Calculations on an O atom (neighbours In at 2.09 Å (which has 5 O), In at 2.10 Å (5 O), In at 2.15 Å (5 O)) in amorphous oxide with a metal composition of In:Ga:Zn = 3:1:2 (melt-quench model no. 6, without defects, 1 eV smearing, energy calibration from the experimental ZnO peak position) with r²SCAN with half a core hole (remark: such values missed their lab check; a learned potential made the glass) yield an oxygen K-edge XAS onset (0.25 Mb cross-section threshold) of 531.11 eV, an O K-edge absorption centroid position in the 528–548 eV window of 538.16 eV, an O K-edge XANES peak energy (peak 1 of 4) of 532.7 eV, a position of the 2nd of 4 oxygen K-edge absorption peaks of 535.2 eV, an energy position of peak 3 of 4 in the O K-edge absorption spectrum of 538.6 eV and a 4th peak energy in O K-XANES (of 4 peaks) of 545.3 eV. Calculations on an ordered monolayer of the thiol C18H38S (R-SH → RS* + ½ H2, R = octadecyl) on pristine Cu(110) (coverage 4.46 molecules nm⁻², 2 per surface cell) with rev-vdW-DF2 (remark: not checked against measurements) yield a surface work function prior to functionalisation of 4.72 eV. Calculations on an Y_Hf-H_i pair in monoclinic hafnium(IV) oxide (spin magnetic moments of 1 and 0 μB in charge states +1 and 0, respectively) with HISS (remark: the host itself traps this carrier about as well; this method missed its lab check) yield an E(+/0) - E_VBM of 0.81 eV and a donor ionization energy (+/0) of 5.77 eV. Calculations on O_Ge in zinc-blende Ge0.5Si0.5 (q=-1, 1 unpaired electron, O off its site, interstitial-plus-vacancy-like, ordered cell, phonon–free-carrier scattering off, defect density 1×10²⁰ cm⁻³) with r²SCAN + T-matrix and Boltzmann transport (remark: this method missed its lab check on dopants that give free carriers; leaves out scattering by the defect's spin or reorientation; the real, disordered material conducts heat much less well) yield a 200 K lattice thermal conductivity of 44.7 W m⁻¹ K⁻¹, a 400 K lattice thermal conductivity of 27.5 W m⁻¹ K⁻¹ and a 600 K lattice thermal conductivity of 21.5 W m⁻¹ K⁻¹. Calculations on a Ga atom (bonded to 6 O at 1.89 to 2.13 Å) in Ga-Zn-O in the amorphous phase (Ga:Zn at. ratio 5:1) (pristine, quenched model 7) with HSE06 on r²SCAN geometries (remark: such values missed their lab check; a learned potential made the glass) yield a ⁷¹Ga quadrupolar coupling constant C_Q of -22.9 MHz. Calculations on the reaction AlI3* → AlI2* + I* on Al-terminated γ-TiAl(110) precovered with 4.4 N(CH3)2 per nm² (1.37 nm² surface supercell) with harmonic transition-state theory on optB88-vdW//rev-vdW-DF2 (remark: the same calculation in rev-vdW-DF2 missed its lab check on clean surfaces' barriers; the saddle has no imaginary mode on a rigid slab; the layer rearranges into a higher form than its reference, and a lower one may exist; any barrier to entering the layer is left out; may be too fast, as any rise to the separated fragments isn't counted) yield a log10 of the reactive uptake coefficient at 300 °C, excluding site blocking by the layer of -7.5. Calculations on an O vacancy with added NH near the interface of amorphous HfO2 on amorphous InGaZn4O7 (0.2 Å into the amorphous HfO2 from interface 1) with hybrid DFT (HSE06) (remark: one site in one model; the passivant doesn't stay bonded at the defect; the defect moves or rebonds away from this site; a nearby site is lower; a lower state of another sort isn't counted; includes a wider rearrangement of the stack; this method missed its lab check) yield a (+5/+4) charge transition level above the VBM of amorphous InGaZn4O7 of 1.08 eV. Calculations on Re_Al in ordered AlSb0.125As0.875 (No. 216) (ordered alloy, 16e site, 3As+1Sb neighbours, mean bond 2.49 Å, Re at -0.19 eV and Al at -0.54 eV relative to their elemental phases, under the growth that favours the defect most) with r²SCAN with HSE06 band edges (remark: not checked against measurements) yield an energy of formation for net charge +2 with the electron chemical potential at the VBM of 2.47 eV, an energy of formation for net charge +1 with the electron chemical potential at the VBM of 2.77 eV, an energy of formation for net charge 0 with the electron chemical potential at the VBM of 3.52 eV, an energy of formation for net charge -1 with the electron chemical potential at the VBM of 5.38 eV, an energy of formation for net charge -2 with the electron chemical potential at the VBM of 7.62 eV and a formation energy with the Fermi level at midgap of 3.52 eV. Calculations on Pt_Al in IrAl (No. 221) with RPBE on r²SCAN geometries (remark: not checked against measurements; may not be converged with the cell's size) yield a dissolution energy of Pt with elemental bulk Pt and Al as reference states of 2.38 eV. Calculations on the etch step (*O)3SiF + CF4(g) → (*O)2SiF2 + *OCF3 (CF4 breaking the Si-O back bond) on a-SiO2 (4.1 OH/nm²) (at the silicon atom that originally has one 1.58 Å Si-F bond and 1.60, 1.61 and 1.63 Å Si-O bonds, losing the 1.63 Å bond, 1.45 nm² per cell) with HSE06-D3(BJ)//r²SCAN+rVV10 (remark: r2SCAN+rVV10 missed its lab check on barriers; one patch of a glass that a learned potential made; one site of one small amorphous model; the reference surface relaxed to a lower form; the surface is metastable, as it has a lower form) yield an activation energy Ea with respect to the adsorbed reactant state of 3.29 eV, a barrier height relative to the separated reactants of 3.04 eV, a back-reaction barrier of 4.39 eV and an overall forward barrier (maximum energy rise between any two states in reaction order) of 3.29 eV. Calculations on a Ga atom (bonded to 4 O; 3.94 Å from the defect) at an O vacancy holding two H (charge +2; as one H on metal and a hydroxyl; the missing O was bonded to 3 Ga; nearest metals Ga at 1.9 Å, Ga at 1.9 Å, Ga at 3.1 Å, Ga at 3.8 Å and Ga at 3.9 Å) in In-Ga-O in the amorphous phase (In:Ga at. ratio 1:5) with HSE06 on r²SCAN geometries (remark: such values missed their lab check; a learned potential made the glass) yield a ⁷¹Ga quadrupolar coupling constant C_Q of -15.7 MHz. With r²SCAN ΔSCF on r²SCAN+rVV10 geometries, we obtain for a C atom (bonded to N and 3 C) of intact adsorbed tBuNH2 on clean NiSi(010) (Pnma setting, b the shortest axis) (adsorbed at a surface density of 0.89 × 10¹⁴ per cm²) (remark: not checked against measurements; the thin slab distorts; the surface is metastable, as it has a lower form; the hole is probably overscreened in this small cell) a core-level C 1s binding-energy shift (relative to C bonded to N and 3 C in gaseous tBuNH2, after adding the adsorbate-free surface's work function) of 0.27 eV and a final-state (screening) part of the C 1s shift (relative to C bonded to N and 3 C in gaseous tBuNH2, after adding the adsorbate-free surface's work function) of -1.95 eV.